PET-OMat-S (machine-learned potential) predicts that orthorhombic CrRu2 [Pnma, No. 62] has a formation energy per atom of 0.07 eV per atom.
DFT-PBEsol gives In3Ga2As2PSb2 [C2] (remark: doubtful: it relaxed to a cell whose proportions differ from the given one's by over 8%) a formation energy per atom of -0.14 eV per atom.
hybrid DFT (HSE06) gives hexagonal Hg4N2ICl [P63/mmc, No. 194] a formation energy per atom of 0.16 eV per atom.
SevenNet-0 (machine-learned potential) gives monoclinic Zn2SnPbAs2Sb2 [C2, No. 5] (remark: doubtful: it relaxed to a cell whose proportions differ from the given one's by over 8%) a formation energy per atom of -0.09 eV per atom.
DFT-PBEsol gives rhombohedral In3AlP4 [R-3m, No. 166] a formation energy per atom of -0.10 eV per atom.
hybrid DFT (HSE06) gives tetragonal Cd4SeSPo2 [I-4, No. 82] a formation energy per atom of -0.57 eV per atom.
MS-PBEl gives rhombohedral Sc2BiSe [R3m, No. 160] (remark: doubtful: it includes the strain energy of another functional's geometry) a formation energy per atom of -1.11 eV per atom.
SevenNet-0 (machine-learned potential) predicts that monoclinic MgAgF4 [P21/c, No. 14] has a formation energy per atom of -2.27 eV per atom.
GAM predicts that monoclinic CdHgZn2Te4 [Pm, No. 6] has a formation energy per atom of -0.25 eV per atom.
PET-OMat-S (machine-learned potential) gives Ga3AlN2P2 [R3m] a formation energy per atom of -0.31 eV per atom.
DFT (r2SCAN) predicts that cubic Rb6TeSF2 [Fm-3m, No. 225] has a formation energy per atom of -1.87 eV per atom.
DFT (r2SCAN) predicts that rhombohedral Pb3Sn2Se4Te [R3m, No. 160] has a formation energy per atom of -0.53 eV per atom.
DFT-PBEsol gives cubic Mn4Rh3AuSb4 [P-43m, No. 215] a formation energy per atom of -0.15 eV per atom.
DFT-PBEsol gives rhombohedral Mg2Sc2Pt3 [R-3m, No. 166] a formation energy per atom of -0.98 eV per atom.
DFT (r2SCAN) predicts that monoclinic Ba4Ca2SnGeTe8 [C2/m, No. 12] has a formation energy per atom of -1.51 eV per atom.
PET-OMat-S (machine-learned potential) predicts that hexagonal La2Ni3Ge [P-6m2, No. 187] has a formation energy per atom of -0.52 eV per atom.
r²SCAN-L predicts that triclinic Pd4AlGaS6 [P1, No. 1] (remark: doubtful: it includes the strain energy of another functional's geometry) has a formation energy per atom of -0.57 eV per atom.
hybrid DFT (HSE06) predicts that Be2Ge2PAs3 [C2] has a formation energy per atom of -0.28 eV per atom.
DFT (r2SCAN) gives tetragonal SrPdAuAs2 [P4/nmm, No. 129] a formation energy per atom of -0.73 eV per atom.
vdW-DF-cx predicts that orthorhombic CsRbCd2SbAs [Imm2, No. 44] (remark: doubtful: it includes the strain energy of another functional's geometry) has a formation energy per atom of -0.50 eV per atom.
DFT (r2SCAN) predicts that La2AsSe [C2/c] has a formation energy per atom of -2.11 eV per atom.
vdW-DF2 gives trigonal Hf6CO2 [P-31m, No. 162] a formation energy per atom of -1.42 eV per atom.
DFT-PBEsol predicts that LuInTeSe [Cm] has a formation energy per atom of -1.02 eV per atom.
r²SCAN+rVV10 predicts that orthorhombic PtNi5Al6 [Cmmm, No. 65] has a formation energy per atom of -0.72 eV per atom.